DFT results

zinc-blende AlP (space group F-43m), As_Al defect, neutral, defect concentration 1 × 10²⁰ cm⁻³ by PBEsol (partly with r2SCAN force constants) + T-matrix and Boltzmann transport (remark: the same calculation in r2SCAN missed its lab check; from a small supercell, whose images affect the defect strongly) → lattice thermal conductivity at 300 K with defect scattering from the mass difference only 51.1 W/(m K), lattice thermal conductivity at 300 K with defect scattering from force-constant changes only 39.1 W/(m K)
3C-SiC, Ta_i defect, defects of charge +3 at 1 × 10²⁰ cm⁻³, no scattering by free electrons or holes by HSE06 (partly with r2SCAN force constants) + T-matrix and Boltzmann transport (remark: the same calculation in r2SCAN missed its lab check on dopants that give free carriers; the defect's scattering is probably a little low; may not be converged in the phonon mesh; from a small supercell, whose images affect the defect strongly; rough, as a distortion around the defect is nearly unstable) → κ_lat at 300 K with defect-induced IFC changes alone (defect mass set to zero) 183 W/(m K)
beta-Ga2O3 (space group C2/m), Er_Ga defect, oct. Ga site, uncharged, defect conc. 1E20/cm³, direction-averaged by PBEsol (partly with r2SCAN force constants) + T-matrix and Boltzmann transport (remark: the same calculation in r2SCAN missed its lab check) → lattice thermal conductivity κL at 300 K for a boundary mean free path of 20 nm 5.04 W/(m K), lattice thermal conductivity κL at 300 K for a boundary mean free path of 100 nm 7.41 W/(m K), lattice thermal conductivity κL at 300 K for a boundary mean free path of 1000 nm 10.5 W/(m K)
diamond cubic Si (space group Fd-3m), Sc on Si's site, charge +1, Sc relaxed off the site, no free-carrier scattering by r2SCAN + T-matrix and Boltzmann transport (remark: this method missed its lab check on dopants that give free carriers; rough, as its electronic state depends on the k-points; rough, as an atom is too loosely held to be harmonic; sensitive to a small gap between the defect's levels) → κph (T = 300 K, n_def = 1 × 10¹⁷ cm⁻³) 163 W/(m K), lattice thermal conductivity at 300 K for a defect concentration of 1 × 10¹⁸ cm⁻³ 154 W/(m K), phononic thermal conductivity at 300 K with 1 × 10¹⁹ defects per cubic centimetre 118 W/(m K), 300 K lattice thermal conductivity at a defect density of 1E20 cm-3 54.9 W/(m K)
zinc-blende BP (space group F-43m), Cu_i defect, charge state +1, free-carrier scattering neglected by r2SCAN + T-matrix and Boltzmann transport (remark: this method missed its lab check on dopants that give free carriers) → κph (T = 300 K, n_def = 1 × 10¹⁷ cm⁻³) 468 W/(m K), lattice thermal conductivity at 300 K for a defect concentration of 1 × 10¹⁸ cm⁻³ 439 W/(m K), phononic thermal conductivity at 300 K with 1 × 10¹⁹ defects per cubic centimetre 353 W/(m K), 300 K lattice thermal conductivity at a defect density of 1E20 cm-3 188 W/(m K), kL (300 K, defect conc. 1e21 cm⁻³) 58.7 W/(m K)
GaAs, Mg_Ga defect, charge state -1, free-carrier scattering neglected by PBEsol (partly with r2SCAN force constants) + T-matrix and Boltzmann transport (remark: the same calculation in r2SCAN missed its lab check on dopants that give free carriers; the defect's scattering is probably a little low) → κph (T = 300 K, n_def = 1 × 10¹⁷ cm⁻³) 35.9 W/(m K), lattice thermal conductivity at 300 K for a defect concentration of 1 × 10¹⁸ cm⁻³ 35.7 W/(m K), phononic thermal conductivity at 300 K with 1 × 10¹⁹ defects per cubic centimetre 34.1 W/(m K), 300 K lattice thermal conductivity at a defect density of 1E20 cm-3 25.9 W/(m K), kL (300 K, defect conc. 1e21 cm⁻³) 12.7 W/(m K)
bixbyite In2O3 (space group Ia-3), Pt on In's site, S6-symmetric In site, charge +1, no free-carrier scattering by HSE06 (partly with r2SCAN force constants) + T-matrix and Boltzmann transport (remark: the same calculation in r2SCAN missed its lab check on dopants that give free carriers; the defect's scattering is probably a little low) → κph (T = 300 K, n_def = 1 × 10¹⁷ cm⁻³) 12.8 W/(m K), lattice thermal conductivity at 300 K for a defect concentration of 1 × 10¹⁸ cm⁻³ 12.7 W/(m K), phononic thermal conductivity at 300 K with 1 × 10¹⁹ defects per cubic centimetre 12.7 W/(m K), 300 K lattice thermal conductivity at a defect density of 1E20 cm-3 12.1 W/(m K), kL (300 K, defect conc. 1e21 cm⁻³) 8.93 W/(m K)
corundum (Al2O3), N_O defect, q = +5, N relaxed off-site to a vacancy–interstitial-like geometry, no electron–phonon scattering, defect density 1e20 cm⁻³ by r2SCAN + T-matrix and Boltzmann transport (remark: this method missed its lab check on dopants that give free carriers; the defect's scattering is probably a little low) → κL (⊥ c, 300 K) 25.2 W/(m K), lattice thermal conductivity along the c axis at 300 K 25.7 W/(m K)
GaN, Si_i defect, defects of charge +4, no scattering by free electrons or holes, mean over crystal directions by r2SCAN + T-matrix and Boltzmann transport (remark: this method missed its lab check on dopants that give free carriers; the defect's scattering is probably a little low) → κph (T = 300 K, n_def = 1 × 10¹⁷ cm⁻³) 239 W/(m K), lattice thermal conductivity at 300 K for a defect concentration of 1 × 10¹⁸ cm⁻³ 228 W/(m K), phononic thermal conductivity at 300 K with 1 × 10¹⁹ defects per cubic centimetre 169 W/(m K), 300 K lattice thermal conductivity at a defect density of 1E20 cm-3 79.3 W/(m K), kL (300 K, defect conc. 1e21 cm⁻³) 32.4 W/(m K)
beta-Si3N4, Si vacancy, defects of charge -4 at 1 × 10²⁰ cm⁻³, no scattering by free electrons or holes by HSE06 (partly with r2SCAN force constants) + T-matrix and Boltzmann transport (remark: the same calculation in r2SCAN missed its lab check on dopants that give free carriers; the defect's scattering is probably a little low; this method makes the pure crystal's conductivity far too high; a lower structure may have been missed; this charge state may not be the stable one) → κL (⊥ c, 300 K) 67.1 W/(m K), lattice thermal conductivity along the c axis at 300 K 113 W/(m K)
cassiterite (SnO2), H_i defect, defects of charge +1 at 1 × 10²⁰ cm⁻³, no scattering by free electrons or holes by PBEsol (partly with r2SCAN force constants) + T-matrix and Boltzmann transport (remark: the same calculation in r2SCAN missed its lab check on dopants that give free carriers; the defect's scattering is probably a little low) → κL (⊥ c, 300 K) 29.3 W/(m K), lattice thermal conductivity along the c axis at 300 K 42.7 W/(m K)
GaSb, Te_Sb defect, charge state +1, free-carrier scattering neglected by HSE06 (partly with r2SCAN force constants) + T-matrix and Boltzmann transport (remark: the same calculation in r2SCAN missed its lab check on dopants that give free carriers; the defect's scattering is probably a little low) → κph (T = 300 K, n_def = 1 × 10¹⁷ cm⁻³) 40.8 W/(m K), lattice thermal conductivity at 300 K for a defect concentration of 1 × 10¹⁸ cm⁻³ 40.7 W/(m K), phononic thermal conductivity at 300 K with 1 × 10¹⁹ defects per cubic centimetre 40.3 W/(m K), 300 K lattice thermal conductivity at a defect density of 1E20 cm-3 36.3 W/(m K), kL (300 K, defect conc. 1e21 cm⁻³) 21.6 W/(m K)
zinc-blende Ge0.5Si0.5, Hf_Ge defect, ordered configuration, neutral defect, Hf displaced from the lattice site on relaxation by HSE06 (partly with r2SCAN force constants) + T-matrix and Boltzmann transport (remark: the same calculation in r2SCAN missed its lab check; rough, as it's largely extrapolated to long waves; from a small supercell, whose images affect the defect strongly; the real, disordered material conducts heat much less well) → kL (300 K, defect conc. 1e21 cm⁻³) 9.91 W/(m K)
C (space group Fd-3m), interstitial Fe, charge -2, no free-carrier scattering by PBEsol (partly with r2SCAN force constants) + T-matrix and Boltzmann transport (remark: the same calculation in r2SCAN missed its lab check on dopants that give free carriers; rough, as it's largely extrapolated to long waves; from a small supercell, whose images affect the defect strongly) → kL (300 K, defect conc. 1e21 cm⁻³) 134 W/(m K)
rutile GeO2, Sb_Ge defect, +1 charge state, 1 × 10²⁰ defects per cm³, excluding scattering by free carriers, isotropic average by HSE06 (partly with r2SCAN force constants) + T-matrix and Boltzmann transport (remark: the same calculation in r2SCAN missed its lab check on dopants that give free carriers; the defect's scattering is probably a little low) → lattice thermal conductivity at 300 K with defect scattering from force-constant changes only 50.4 W/(m K)
ZnInGaO4 (space group R3m), P on Ga's site, ordered model, charge +2, no free-carrier scattering, 1e20 defects/cm³, averaged over directions by HSE06 (partly with r2SCAN force constants) + T-matrix and Boltzmann transport (remark: the same calculation in r2SCAN missed its lab check on dopants that give free carriers; the real, disordered material conducts heat much less well) → lattice thermal conductivity at 300 K with defect scattering from the mass difference only 24.9 W/(m K)
diamond-cubic Ge (space group Fd-3m), interstitial Mg, charge +2, no free-carrier scattering by r2SCAN + T-matrix and Boltzmann transport (remark: this method missed its lab check on dopants that give free carriers) → κph (T = 300 K, n_def = 1 × 10¹⁷ cm⁻³) 60.4 W/(m K), lattice thermal conductivity at 300 K for a defect concentration of 1 × 10¹⁸ cm⁻³ 60.2 W/(m K), phononic thermal conductivity at 300 K with 1 × 10¹⁹ defects per cubic centimetre 58.3 W/(m K), 300 K lattice thermal conductivity at a defect density of 1E20 cm-3 48.5 W/(m K), kL (300 K, defect conc. 1e21 cm⁻³) 30.4 W/(m K)
wurtzite BeO (space group P6_3mc), C_Be defect, +2 charge state, 1 × 10²⁰ defects per cm³, excluding scattering by free carriers, isotropic average by r2SCAN + T-matrix and Boltzmann transport (remark: this method missed its lab check on dopants that give free carriers; the defect's scattering is probably a little low) → lattice thermal conductivity at 300 K with defect scattering from force-constant changes only 178 W/(m K)
cubic BAs, Ta_i defect, defects of charge +1 at 1 × 10²⁰ cm⁻³, no scattering by free electrons or holes by PBEsol (partly with r2SCAN force constants) + T-matrix and Boltzmann transport (remark: the same calculation in r2SCAN missed its lab check on dopants that give free carriers; from a small supercell, whose images affect the defect strongly) → lattice thermal conductivity κL at 300 K for a boundary mean free path of 20 nm 12.9 W/(m K), lattice thermal conductivity κL at 300 K for a boundary mean free path of 100 nm 23.0 W/(m K), lattice thermal conductivity κL at 300 K for a boundary mean free path of 1000 nm 32.8 W/(m K)
cubic BN, Ge_B defect, defects of charge +1 at 1 × 10²⁰ cm⁻³, no scattering by free electrons or holes by HSE06 (partly with r2SCAN force constants) + T-matrix and Boltzmann transport (remark: the same calculation in r2SCAN missed its lab check on dopants that give free carriers; from a small supercell, whose images affect the defect strongly) → lattice thermal conductivity at 300 K with defect scattering from the mass difference only 379 W/(m K)
MgO, P_Mg defect, defects of charge +1 at 1 × 10²⁰ cm⁻³, no scattering by free electrons or holes by r2SCAN + T-matrix and Boltzmann transport (remark: this method missed its lab check on dopants that give free carriers) → lattice thermal conductivity at 300 K with defect scattering from the mass difference only 52.9 W/(m K)
monoclinic HfO2, C_Hf defect, defect charge -4, off-center C resembling an interstitial next to a vacancy, scattering by free carriers excluded, 1e20 defects per cm³, mean over crystal directions by HSE06 (partly with r2SCAN force constants) + T-matrix and Boltzmann transport (remark: the same calculation in r2SCAN missed its lab check on dopants that give free carriers; the defect's scattering is probably a little low; the host's anharmonic force constants fit less well than usual) → lattice thermal conductivity at 300 K with defect scattering from force-constant changes only 7.98 W/(m K)
InN, Zn_In defect, defects of charge -1, no scattering by free electrons or holes, mean over crystal directions by PBEsol (partly with r2SCAN force constants) + T-matrix and Boltzmann transport (remark: the same calculation in r2SCAN missed its lab check on dopants that give free carriers; the defect's scattering is probably a little low; the host's gap nearly or wholly closes in this functional) → κph (T = 300 K, n_def = 1 × 10¹⁷ cm⁻³) 112 W/(m K), lattice thermal conductivity at 300 K for a defect concentration of 1 × 10¹⁸ cm⁻³ 112 W/(m K), phononic thermal conductivity at 300 K with 1 × 10¹⁹ defects per cubic centimetre 107 W/(m K), 300 K lattice thermal conductivity at a defect density of 1E20 cm-3 83.4 W/(m K), kL (300 K, defect conc. 1e21 cm⁻³) 39.7 W/(m K)
AlN, Re_Al defect, charge state 0, orientational average by r2SCAN + T-matrix and Boltzmann transport (remark: this method missed its lab check) → κph (T = 300 K, n_def = 1 × 10¹⁷ cm⁻³) 340 W/(m K), lattice thermal conductivity at 300 K for a defect concentration of 1 × 10¹⁸ cm⁻³ 315 W/(m K), phononic thermal conductivity at 300 K with 1 × 10¹⁹ defects per cubic centimetre 230 W/(m K), 300 K lattice thermal conductivity at a defect density of 1E20 cm-3 100 W/(m K), kL (300 K, defect conc. 1e21 cm⁻³) 26.2 W/(m K)